1. Nb₃S₄ [P6₃/m]: r2SCAN+rVV10 N(E) within ~0.4 eV of EF 0.405 states/eV per atom
2. Ti₈PbSi₃N₄ [R3̄m]: BEEF-vdW N(E) within ~0.4 eV of EF 0.732 states/eV per atom
3. Hf₃TaAl₂C₂ [P3m1], Zr-on-Hf substitution (Zr_Hf) (site 2 of 3), substituted fraction x = 1/12: hybrid DFT (HSE06) N(E) within ~0.4 eV of EF 0.258 states/eV per atom
4. Ru₂PtGa₄ [I4/mmm], Cu-on-Pt substitution (Cu_Pt), substituted fraction x = 1/4: DFT (r2SCAN) N(E) within ~0.4 eV of EF 0.355 states/eV per atom
5. Sn₅HgSe₆ [C2/m], neutral Sn vacancy (V_Sn) (site 3 of 3), periodic cell with 36 atoms: r2SCAN+SOC N(E) within ~0.4 eV of EF 0.297 states/eV per atom
6. Cu3In2 [P-3m1]: DFT (PBEsol) N(E) within ~0.4 eV of EF 0.238 states/eV per atom
7. La2Pd3AuP4 [P-4m2], neutral P-on-Pd antisite (4-fold site), 40-atom cell: vdW-DF2 N(E) within ~0.4 eV of EF 0.384 states/eV per atom
8. LaPt₄Ni [P3̄1m], neutral La vacancy (V_La) (next to 18 Pt), periodic cell with 36 atoms: DFT (r2SCAN) N(E) within ~0.4 eV of EF 0.743 states/eV per atom
9. Cs₂NaVCl₆ [Fm3̄m], Te-on-Cl substitution (Te_Cl), 16.7% Te doping: MS-PBEl N(E) within ~0.4 eV of EF 0.107 states/eV per atom, spin polarization near the Fermi level 96.85 %, total spin moment per cell 1 μ_B, largest local spin magnetic moment μ_spin 1.802 μ_B
10. Pd₆Cu₅Ge [Cmmm]: DFT (r2SCAN) N(E) within ~0.4 eV of EF 0.267 states/eV per atom
11. Sc₆P₂As₃Sb [C2/m]: r2SCAN+SOC N(E) within ~0.4 eV of EF 0.128 states/eV per atom
12. Pd₂Si [Fm3̄m], Bi-on-Si substitution (Bi_Si), substituted fraction x = 1/8: DFT (PBEsol) N(E) within ~0.4 eV of EF 0.512 states/eV per atom
13. Ca₃Cu₇Ga₂ [C2/m], neutral antisite Cu on the Ga sublattice (Cu_Ga), periodic cell with 36 atoms: hybrid DFT (HSE06) N(E) within ~0.4 eV of EF 0.378 states/eV per atom
14. Zr4In2N [I41/amd]: DFT (r2SCAN) N(E) within ~0.4 eV of EF 0.573 states/eV per atom
15. Pd₆CuGa [P4/mmm], neutral Pd vacancy (V_Pd) (site 1 of 2), periodic cell with 32 atoms: DFT (r2SCAN) N(E) within ~0.4 eV of EF 0.822 states/eV per atom
16. WRh₅ [P6̄2m]: SCAN N(E) within ~0.4 eV of EF 0.988 states/eV per atom